crystal	case	method	mean W-W anchoring bond length, pre-kick [angstrom]	W–Cl bond length to the surface before the recoil [angstrom]	mean length of its Cl-W bonds to the surface before the kick [angstrom]	initial W-Cl bond length within the group [angstrom]	net charge of the group from Bader analysis before the impulse [e]	pre-kick Bader charge of the kicked W [e]
pristine W(110) after an uptake of 7.1 Cl atoms nm⁻²	recoil ejection of WCl from the surface, outward-normal kick to the whole WCl group incl. shared ligands, 10 W-W, 1 W-Cl and 2 Cl-W bonds to the surface, W 1.93 Å below the highest atom, 0.85 nm² cell, 0 K	r2SCAN meta-GGA	2.91	2.67	2.52	2.68	-0.35	0.23